formula	system	theory	remark	mean metal–ligand bond distance ⟨d⟩ in metal layer 1 numbered from the surface and averaged over the two faces [Å]	mean metal–ligand bond distance ⟨d⟩ in metal layer 2 numbered from the surface and averaged over the two faces [Å]	mean metal–ligand bond distance ⟨d⟩ in metal layer 3 numbered from the surface and averaged over the two faces [Å]	mean metal–ligand bond distance ⟨d⟩ in metal layer 4 numbered from the surface and averaged over the two faces [Å]
unsupported 8-cation-layer HfO2 (011) slab cleaved from the monoclinic P21/c phase	with 3 × (O replaced by NH) on each face per 37 Å² cell	r2SCAN+rVV10	not checked against measurements	2.090	2.145	2.127	2.123